Computed values

crystal; system; theory; remark; result
alpha-cristobalite SiO2 (101) surface carrying 4.9 × 10¹⁴ single silanols/cm²; "band of the Si-O stretch of O bonded to Hf and Si (mixed with the Hf-O stretch of O bonded to Hf and Si; one mode per cell) at the reacting site after the step O-HfBr3* + H → O-HfBr2* + HBr (earlier: HfBr4 binds at O-H and loses Br as HBr), 1.6 nm² surface cell"; r²SCAN+rVV10; the product may have lower forms; "average bond length for the stretching mode 1.609 Å; Cartesian interatomic force constant along the bond 25.3 eV/Å²; assigned motion's contribution to the vibrational band 57 %"
NH2/NH-terminated β-Si3N4(0001) (6.0 NH2 nm⁻², 6.0 NH nm⁻²); band of the symmetric N-H stretch of weakly hydrogen-bonded NH2 bonded to Si (one mode per cell) at the reacting site before the step N-H* + SiHCl3 → N-SiHCl2* + HCl, 1.5 nm² surface cell; r²SCAN+rVV10; -; "average bond length for the stretching mode 1.011 Å; Cartesian interatomic force constant along the bond 41.9 eV/Å²; H···N hydrogen bond distance 2.24 Å"